Compound, Symmetry, System, Method, Remark, Result
amorphous Ga-Zn oxide (Ga:Zn = 1:1), -, "O vacancy holding one H (charge 0; as H on metal; the missing O was bonded to 1 Ga and 3 Zn; nearest metals Zn at 1.9 Å, Zn at 2.1 Å, Ga at 2.1 Å, Zn at 3.0 Å and Ga at 3.3 Å)", r2SCAN, not checked against measurements; a learned potential made the glass; the structure isn't a minimum in HSE06; it may ionize in a larger cell; this form is never the stable one in HSE06, "root-mean-square width of the entire electron spin resonance spectrum arising from indium, gallium and hydrogen hyperfine interactions 10.2 mT; RMS field spread σB of the whole In, Ga and H EPR hyperfine pattern about its center of gravity (largest single-nucleus contribution excluded) 7.8 mT; participation ratio P of the spin distribution (~160-atom cell, whole cell = 1) 0.062"
alpha-aluminum oxide, "R-3c, rhombohedral", "interstitial silver, net spin 2 μB at charge +3 and 1 μB at charge +2", HISS, "the same atoms are lower as another defect; such barriers missed their lab check, and real ones can be far lower", "classical thermal barrier for hole capture from the 1D configuration-coordinate model, starting charge state +2 0.01 eV; activation barrier for capture of a hole at charge +2, Marcus model 0.01 eV"
β-gallium(III) oxide, "C2/m, monoclinic", "pair made of silicon incorporated on the gallium sublattice and carbon incorporated on the oxygen sublattice, charge 0, at a 3-fold site of O and a 4-fold site of Ga, C1 symmetry", r2SCAN, -, average distance between the defect Si atom and 3 neighboring O atoms 1.675 Å; length of the defect's C-Si bond 1.771 Å; total spin magnetic moment 1 Bohr magnetons
clean Si(001)-2×1, -, "band of the Ge-H stretch of GeH3 bonded to Si (the higher in wavenumber of 2 such; one mode per cell) at the reacting site after the step GeH4(g) → GeH3* + H* (at the two atoms of one dimer (bare Si and bare Sn)), 2.4 nm² cell", r²SCAN+rVV10, the product may have lower forms, mean bond distance of the stretching bonds 1.529 Å; Cartesian spring constant between the bonded atoms along the internuclear axis 15.7 eV/Å²
cubic boron nitride, -, "pair made of oxygen incorporated on the nitrogen sublattice and carbon incorporated on the boron sublattice, in its lowest form at each charge", HSE06, not checked against measurements, "ΔEf (q = 0) at a hydrostatic volume change ΔV/V0 = -1.5% 56 meV; ΔEf (q = 0) at a hydrostatic volume change ΔV/V0 = +1.5% -57 meV; E_f(ε) − E_f(0) for charge state q = 0, biaxial strain ε = -2% in the (001) plane, most favorable orientation 91 meV; E_f(ε) − E_f(0) for charge state q = 0, biaxial strain ε = +2% in the (001) plane, most favorable orientation -142 meV; E_form(ε = -1%) − E_form(ε = 0), uniaxial σ ∥ [110], q = 0, lowest-energy orientation -64 meV; E_form(ε = +1%) − E_form(ε = 0), uniaxial σ ∥ [110], q = 0, lowest-energy orientation -130 meV"
4H-silicon carbide, "P63mc, hexagonal", "beryllium incorporated on the carbon sublattice, 4H polytype, charge +1, spin 3/2, on the quasi-cubic site of C, about C3v symmetry, nucleus: Si with 3 C at 1.85 Å and 1 Be at 2.11 Å, 2.11 Å from the atom with the most spin", DD-PBE0 on HSE06 geometries, this charge is never the stable one; the isotropic part lacks core polarization, isotropic HFCC of ²⁹Si -20.1 MHz; anisotropic HF interaction constant b for ²⁹Si (defined by A∥ = a + 2b) -13.0 MHz
zinc-blende gallium phosphide, -, "pair made of zinc incorporated on the gallium sublattice and nitrogen incorporated on the phosphorus sublattice, in its lowest form at each charge", HSE06, not checked against measurements, "lowest principal value of the force dipole tensor at defect charge q = -1, Fermi level at the top of the valence band (positive when it dilates the crystal) -12.6 eV; intermediate principal value of the elastic dipole tensor (positive = expansive) for charge state -1, Fermi level at the VBM -12.6 eV; most positive principal value of the elastic dipole tensor for charge state -1, Fermi level pinned at the VBM (positive for an expansive defect) -11.4 eV"
amorphous InGaZnO4 of low density (5.24 g/cm³), -, "In atom (neighbours O at 2.08, 2.12 and 2.14 Å; nearest metal Zn at 3.08 Å; 2.92 Å from the defect) with the most spin in its sphere at an O vacancy holding one H (charge 0; as H on metal; the missing O was bonded to 2 Ga and 1 Zn; nearest metals Ga at 1.8 Å, Ga at 1.8 Å, In at 3.0 Å, Zn at 3.1 Å and Zn at 4.0 Å)", HSE06 on r²SCAN geometries, not checked against measurements; a learned potential made the glass; this method's Ga and In couplings were 30 to 70% too small in two measured radicals; the isotropic part lacks core polarization; this form is never the stable one in HSE06, ¹¹⁵In hyperfine tensor average (Axx + Ayy + Azz)/3 7353 MHz; ¹¹⁵In hyperfine coupling tensor principal component (smallest in magnitude) 7244 MHz; middle eigenvalue of the In-115 hyperfine matrix (ordered by magnitude) 7247 MHz; ¹¹⁵In HFCC (largest-magnitude principal component) 7567 MHz
H adsorbed on Sc-terminated ScSi(010), -, "axes c < a < b, the most weakly bound atom of an adsorbed layer of 10.3 H atoms/nm² (6 per cell), with the others left on the surface, most stable site", rev-vdW-DF2, -, "frequency ν of the softest of the three localized H modes with the host held fixed 762 1/cm; H vib. freq. (fixed host, 2nd highest of 3 modes) 1004 1/cm; H vibrational frequency (highest of three modes, frozen lattice) 1076 1/cm"
HZO (HfZrO4), "Pc, monoclinic", "tungsten incorporated on the hafnium sublattice, polar orthorhombic phase, Hf and Zr in alternate (001) planes, charge -2, spin 1, about C1 symmetry, nucleus: O with 2 Zr at 1.99 to 2.10 Å and 1 W at 2.07 Å, 2.07 Å from the atom with the most spin", HSE06, "this charge is never the stable one; the sign means little, as η is near 1", quadrupolar coupling constant χ of oxygen-17 -1.92 MHz; ηQ 0.98
(111) surface of CaF2, -, "top Ca atom (originally bonded to 7 F) carrying 2 Me2amd (the surface has 2 F fewer; Me2amd = N,N'-dimethylacetamidinate), 1.52 nm² cell", r²SCAN+rVV10, a state may be metastable, "Ca Bader charge 1.67 e; Q_Bader(ligands, total) -1.57 e; outward relaxation of the Ca atom 0.18 Å; shortest bond length between the Ca atom and the surface 2.30 Å; residual coordination number of the Ca atom to the surface 5"
hydroxylated anatase TiO2(001) slab with 4.7 terminally bound OH per nm² of surface, -, "S atom (in SH; bonded to H, and to Ti of the surface; accepting an H bond from O) of the adsorbed product of the step OH* + H2S → SH* + H2O, coverage 0.78 per nm²", r²SCAN ΔSCF on r²SCAN+rVV10 geometries, "its lab check passed, but had no case like this; the real surface's full reconstruction is left out; the product may have lower forms", BE(S 2p3/2) relative to E_vac of the surface prior to adsorption (single-line experimental calibration) 167.43 eV
SiHCl2 adsorbate on tetragonal MoSi2(112) (Si termination) precovered with C6H6 at 1.8 nm⁻², -, 1.65 nm² cell, r²SCAN+rVV10//rev-vdW-DF2, the same calculation in rev-vdW-DF2 missed its lab check on clean surfaces, "formation energy referenced to gas-phase HCl, SiH4 and H2 -2.67 eV"
"B1 MgO in which 1 Mg atoms are replaced by Li and 1 O atoms by F, in 16 formula units", -, "lowest arrangement found, stress-free, space group I4mm, pseudocubic axes a ≤ b ≤ c", LDA, the same calculation in r2SCAN+rVV10 missed its lab check, wavenumber of the soft transverse optical phonon polarised along a 423 1/cm; soft phonon frequency for polarization along b 410 1/cm; soft-mode frequency (E ∥ c) 410 1/cm; fractional soft-mode contribution to ε_ion along a 0.57; soft-mode dielectric strength normalised to the sum over all polar phonons (E ∥ b) 0.23; fraction of the c-axis ionic permittivity due to the soft mode 0.23
reactant complex of the gas-phase ligand exchange Ti(CH3)2Cp2 + AlCl3 → Ti(CH3)Cp2Cl + Al(CH3)Cl2, -, singlet, PW6B95-D3(BJ)//ωB97X-D3(BJ), not checked against measurements, "enthalpy minus the summed enthalpies of the isolated reactants, all at 298 K -96.6 kJ/mol"
Zn/Sn co-doped rocksalt GaN with 12.5% Zn and 12.5% Sn on the cation sites, -, "stress-free, one quasi-random Ga36Zn6Sn6N48 cell", PBEsol, the same calculation in r2SCAN+rVV10 missed its lab check, E − Ewz 709.4 meV per formula unit